- H interstitial in 1:1:1 (In:Sn:Zn) amorphous In-Sn-Zn oxide, sample #6, 150 atoms: HISS (remark: a learned potential made the glass; not checked against measurements) E_c − E(+1/-1) between the ground-state sites of the two charge states (q = -1: hydride only) -1.07 eV, trap depth below E_C of the (+1/-1) level, with the energetically preferred site taken for each charge -0.73 eV
- a-In-Mg-O (In:Mg = 5:1) containing an H_i defect, sample #5, 145 atoms: HSE06 (relaxed in HSE06) (remark: a learned potential made the glass; not checked against measurements; the RPA puts such levels lower in energy) E_c − E(+1/-1) between the ground-state sites of the two charge states (q = -1: hydride only) -1.23 eV, trap depth below E_C of the (+1/-1) level, with the energetically preferred site taken for each charge -1.02 eV
- interstitial H in amorphous In2O3 (in cells of 150 atoms), sample #4, 150 atoms: r2SCAN meta-GGA (remark: a learned potential made the glass; not checked against measurements; the RPA puts such levels lower in energy; the trap may ionise in a larger cell) trap depth below E_C of the (+1/-1) level, with the energetically preferred site taken for each charge -1.17 eV
- O interstitial in 2:1:3 (In:Ga:Zn) amorphous In-Ga-Zn oxide, at a site where it rests at charge 0 as a peroxide ion, with O bonded to Zn at 1.98 Å, Zn at 2.06 Å, Zn at 2.07 Å, and O bonded to Zn at 1.92 Å, In at 2.20 Å: r2SCAN meta-GGA (remark: a learned potential made the glass; not checked against measurements, and a related check on crystals missed; a single hole may be bound too weakly; one site in one model) E_CBM - E(0/-) 0.54 eV, E_CBM - E(-/2-) 0.81 eV, E(0/-) - E_VBM 0.59 eV, E(-/2-) - E_VBM 0.32 eV